First-principles data

[MACE-MPA-0 (machine-learned potential)] ScTiAl2O6 (R3, rhombohedral): bulk elastic modulus = 184 GPa
[LAK] MnSb2F12 (P-1, triclinic), 2D slab, 1 layer: E_vac − E_VBM = 8.53 eV